{"formula": "hydrogen-terminated 4H-SiC(0001) surface with one H bonded to each topmost Si", "case": "reaction RuO4 → RuO3(H)* + O(H)* (in which its Ru-O bond parts, with what it took from the surface in brackets), 0.98 nm² supercell", "xc": "HSE06-D3(BJ)//r2SCAN+rVV10", "remark": "r2SCAN+rVV10 missed its lab check on barriers; on the hexagonally stacked one of this polytype's two terraces", "Ea from the adsorbed state [eV]": 0.45, "ETS − E(separated reactants) [eV]": 0.06, "largest Ea from a path minimum [eV]": 1.85}
{"formula": "polar orthorhombic (Pca21) HfO2 with uncompensated vacancies on 3.12% of the O sites", "case": "(001) film at 0% biaxial strain, Hf32O62 cell", "xc": "DFT (LDA)", "remark": "not checked against measurements", "⟨ε^S⟩, static relative permittivity": 21.4, "static relative permittivity εr along the film normal at constant strain": 21.1, "mean electronic dielectric constant": 5.58, "static dielectric constant for E ∥ a (long axis), clamped cell": 19.5, "static dielectric constant along b at fixed strain": 23.7, "static dielectric constant along the polar c axis at fixed strain": 21.1}
{"formula": "low-density amorphous structure of InGaZnO4 at 5.24 grams per cubic centimetre", "case": "In atom (bonded to 5 O; 3.97 Å from the defect) at an O vacancy (charge +2; the missing O was bonded to 2 Ga and 1 Zn; nearest metals Ga at 2.3 Å, Ga at 2.8 Å, Zn at 3.4 Å and In at 4.0 Å)", "xc": "LAK on r2SCAN geometries", "remark": "such values missed their lab check, which had only other elements; a learned potential made the glass", "¹¹⁵In C_Q [MHz]": 155}
{"formula": "rock salt Al0.83Sc0.17N with Y on 12.5% of the cation sites", "case": "stress-free, one quasi-random Al34Sc8Y6N48 cell", "xc": "r2SCAN+rVV10", "remark": "the same calculation in HSE06 missed its lab check", "computed band gap Eg (counting any defect levels) [eV]": 1.7}
{"formula": "zinc-blende indium arsenide", "case": "B_i center", "xc": "r2SCAN+rVV10 with HSE06 band edges", "remark": "a charge may not be stable; a lower state may be missing; this method missed its lab check", "maximum stable charge state, q_max [e]": 3}
{"formula": "Sc-substituted polar orthorhombic HfO2 with Sc on 6.25% of cation sites and 1.56% of the O sites vacant to compensate it", "case": "(111)-oriented film, ε = -3% (biaxial), one Hf30Sc2O63 special quasirandom structure, monodomain, x1 along the long cell axis, x3 along P referenced to fluorite", "xc": "DFT-r2SCAN", "remark": "not checked against measurements", "elastic stiffness coefficient c44 (Voigt notation) [GPa]": 92, "elastic stiffness coefficient c55 (Voigt notation) [GPa]": 96, "elastic stiffness coefficient c66 (Voigt notation) [GPa]": 135}
{"formula": "Pb", "sg": "Fm-3m", "case": "(9 -1 1) surface, unreconstructed, vicinal to (100)", "xc": "DFT-PBEsol", "remark": "not checked against measurements", "surface energy [J m-2]": 0.5}
{"formula": "NH2/NH-terminated amorphous Si3N4 (4.3 NH2/nm², 4.3 NH/nm²)", "case": "MoCl5 adsorbed on a full inhibitor layer of CF3COOH (bound by CF3COOH + NH2* → C2O2F3* + NH3; 3.4 per nm²), 1.16 nm² supercell", "xc": "transition-state theory on r2SCAN+rVV10", "remark": "not checked against measurements; one patch of a glass that a learned potential made; the slab has a lower form; with estimated vibrations", "Arrhenius activation energy for molecular desorption (400 °C) [eV]": 0.56, "log10 of the attempt frequency for molecular desorption in s⁻¹ at 400 °C": 16.5, "base-10 logarithm of the rate constant for desorption of the intact molecule in s⁻¹ at 250 °C": 11.2, "base-10 logarithm of the rate constant for desorption of the intact molecule in s⁻¹ at 400 °C": 12.4, "base-10 logarithm of the rate constant for desorption of the intact molecule in s⁻¹ at 550 °C": 13.1}
{"formula": "excess fluorine atom in a-Ti37Al27C36", "case": "average over simulation cells, zero-point energy not included", "xc": "RPBE on rescaled r2SCAN geometries", "remark": "not checked against measurements; a cell of the glass isn't fully settled; the glass itself settled at a site, which makes this unsure; a site's energy may be too low, if the glass itself settled; a most stable site has a host atom moved to another place, and a lower one may have been missed; a learned potential made the glass", "solution energy per atom at the energetically most favourable site, relative to F2(g) [eV]": -3.37}
{"formula": "gas-phase reaction TaF5 + H2S → TaF4(SH) + HF", "xc": "transition-state theory on CCSD(T)//PBE0-D3(BJ)", "remark": "not checked against measurements; the saddle lies below the separated products; the barrier from the reactants' complex may be much higher", "log10(k′/s⁻¹), with k′ the pseudo-first-order rate constant at 100 Pa co-reactant and 200 °C": -2.1, "log10(k′/s⁻¹), with k′ the pseudo-first-order rate constant at 100 Pa co-reactant and 300 °C": -1.3, "log10(k′/s⁻¹), with k′ the pseudo-first-order rate constant at 100 Pa co-reactant and 400 °C": -0.6}
{"formula": "clean (111) surface of iridium", "case": "I atom (bonded to Hf, and to 3 Ir of the surface) of intact adsorbed HfI4, coverage 0.98 × 10¹⁴ cm⁻²", "xc": "r2SCAN ΔSCF on r2SCAN+rVV10 geometries", "remark": "its lab check passed, but had no case like this; partly dissociated, with a bond stretched by over 18%; at best metastable, as a reacted form is lower", "I 3d5/2 binding energy (referenced to the Fermi level, calibrated to one measured line) [eV]": 619.98}
{"formula": "clean GaN(000-1)-2×2 with Ga adatoms", "case": "reaction In(CH3)3(g) → In(CH3)2* + CH3* (dissociative adsorption; In(CH3)2 goes to the N rest atom and CH3 to the Ga adatom) at an adatom and the nearest rest atom (bare Ga and bare N), 1.05 nm² cell", "xc": "r2SCAN+rVV10", "ZPE correction to the adsorption energy of the unreacted adsorbed state [eV]": -0.01, "ZPE correction to the reaction energy, separated reactants → product [eV]": 0.03}